{"formula": "beta-trisilicon tetranitride", "sg": "No. 176", "case": "Ag_{Si}, charge 0, spin 3/2, about Cs symmetry, nucleus: N with 2 Si at 1.73 Å and 1 Ag at 1.97 Å, with the most spin", "xc": "PBEsol on HSE06 geometries", "¹⁴N isotropic hyperfine coupling constant [MHz]": 11.7, "nitrogen-14 anisotropic hyperfine parameter (A∥ − a)/2 [MHz]": -5.52, "¹⁴N nuclear quadrupole coupling constant [MHz]": -0.84, "net spin within the atom's Voronoi cell [electrons]": 0.645}
{"formula": "alpha-Al2O3", "sg": "R-3c", "case": "Co on Al's site, charge -2, spin 1, about C3 symmetry, nucleus: Al with 6 O at 1.90 to 1.93 Å, 2.6 Å from the atom with the most spin", "xc": "HSE06 hybrid DFT", "²⁷Al quadrupolar coupling constant [MHz]": 1.17, "nuclear quadrupole coupling asymmetry η": 0.00, "net spin within the atom's Voronoi cell [electrons]": -0.003, "PAW-sphere p spin population of the atom [electrons]": -0.001, "atomic d spin population ρ_d (PAW sphere) [electrons]": -0.001}
{"formula": "MoN", "sg": "Pnma", "case": "Mg on Mo's site, rich limits set by the pure elements or spontaneous vacancies, ignoring other compounds", "xc": "optB86b-vdW on r²SCAN geometries", "remark": "not checked against measurements; the perfect host can distort, which makes this less sure", "solution energy of Mg under Mo-rich conditions, relative to bulk Mg [eV]": -0.67, "solution energy of Mg under N-rich conditions, relative to bulk Mg [eV]": -1.74}
{"formula": "α-cristobalite SiO2(101) with 4.9 single silanols per nm²", "case": "band of the rock of CH3 bonded to Al (the lower in wavenumber of 2 such; 2 modes per cell) at the reacting site after the step Hf-O-H* + AlMe3 → Hf-O-AlMe2* + CH4 (earlier: HfCl4 binds at O-H and loses Cl as HCl, then H2O replaces the grafted group's Cl with OH, releasing HCl (three times)), 1.6 nm² cell", "xc": "rev-vdW-DF2", "remark": "not checked against measurements; the product may have lower forms", "surface-normal component of the infrared intensity per cell [km/mol]": 3.9}
{"formula": "Ti substituting for Si at the coincidence interface of tetragonal MoSi2(110) with Ti-terminated TiN(111)", "case": "one solute atom per 0.71 nm², with TiN strained 0.9% and 0.6% to fit a 4:9 surface-cell match at 0.1° rotation", "xc": "RPBE", "remark": "not checked against measurements; an idealized interface, with no sites tried inside the TiN", "min E_seg vs. substitutional solute in bulk MoSi₂ (E_seg < 0: segregation favored) [eV]": -0.60}
{"formula": "Si(100)-(2×1), with one H on each dimer atom", "case": "surface Si atom (bonded to 4 Si, and to Cu of the adsorbate; 1.2 Å below the adsorbate-free surface's top heavy atom) beside the adsorbed product of the step Si-H* + Cu(hfac)2 → Si-Cu(hfac)* + Hhfac, coverage 0.85 per nm²", "xc": "r²SCAN on r²SCAN+rVV10 geometries", "remark": "the product may have lower forms", "initial-state Bader charge of Si (no core hole) [e]": -0.11, "Bader charge on core-ionised Si, counting the hole's positive charge [e]": -1.34}
{"formula": "indium sesquioxide", "sg": "No. 206", "case": "bixbyite structure, uniaxial tension along [111], other stresses relaxed", "xc": "r2SCAN meta-GGA", "remark": "this method missed its lab check; earlier instabilities weren't tested", "ideal tensile strength σ_ideal at the first Cauchy stress maximum [GPa]": 14.8}
{"formula": "bare NiSi(010), in the setting Pnma, whose b is the shortest axis", "case": "Zr atom (bonded to 4 N, and to Ni and Si of the surface) of intact adsorbed Zr(NEtMe)4, coverage 0.44 per nm²", "xc": "r²SCAN+rVV10", "remark": "the thin slab distorts; the surface is metastable, as it has a lower form; partly dissociated, with a bond stretched by over 18%", "shortest Zr–N bond [Å]": 2.06, "maximum Zr–N bond length [Å]": 2.45, "Zr–Ni bond length to the surface [Å]": 2.99, "Zr–Si bond length to the surface [Å]": 3.09, "height along the surface normal, measured from the adsorbate-free slab's topmost heavy atom [Å]": 2.3}
{"formula": "amorphous SiO₂ with one OH group per six Si atoms (Si₃₆O₇₅H₆ model)", "case": "reaction Si-OH + HBr → Si-Br + H2O of one molecule with one Si-OH bond, at a 1.61 Å scissile bond chosen as representative, where the attacked silicon has 4 O ligands and the leaving oxygen binds 1 H and 1 Si at 120° to the bond", "xc": "r²SCAN+rVV10", "remark": "barely checked against measurements; the glass is a bond-switching model; probably about 0.2 eV too low, to judge by coupled cluster on molecules; leaves out any barrier to the bond's final parting", "reaction barrier measured from the free molecule and the empty glass [eV]": 0.90, "ΔE‡ relative to the molecule's lowest minimum beside the bond [eV]": 0.12}
{"formula": "HfZrO4", "sg": "P-1", "case": "Zn on Hf's site, an ordered alloy", "xc": "DD-RSH-CAM", "(0/2−) charge transition level above the VBM [eV]": 2.07, "(0/2−) charge transition level below the CBM [eV]": 4.46}
{"formula": "Ge(111), with one Br on each top Ge atom", "case": "etch step (*Ge)3GeBr + H2O(g) → (*Ge)2GeBr(OH) + *GeH (H2O breaking the Ge-Ge back bond), 1.25 nm² cell", "xc": "rev-vdW-DF2//r²SCAN+rVV10", "remark": "not checked against measurements", "E_ads before reaction (negative = bound) [eV]": -0.13, "ΔE from the separated reactants to the product [eV]": 1.34}
{"formula": "bare wurtzite ZnO(10-10) surface", "case": "O atom (in CH3O; bonded to C, and to 2 Zn of the surface) of the adsorbed product of the step MeOH → OMe* + H* (MeOH dissociates at a bond to H), adsorbate coverage of 0.75 per nm²", "xc": "r²SCAN+rVV10", "remark": "the product may have lower forms", "length of the O–C bond [Å]": 1.42, "minimum adsorbate–substrate bond length d(O–Zn) [Å]": 1.95, "d_max(O–Zn_surf) [Å]": 2.04, "height along the surface normal, measured from the adsorbate-free slab's topmost heavy atom [Å]": 1.4}